DFT results

PtIr in P4/nmm / r²SCAN+SOC / density of states within about 0.2 eV of the Fermi energy 1.045 states/eV per atom / average vF 4.291 10⁵ m/s
CuBaGe3 in I4mm / TM / density of states within about 0.2 eV of the Fermi energy 0.218 states/eV per atom